Formula	Space group	Method	Calculated bandgap [eV]
KGeH2	P1, #1	HSE	2.57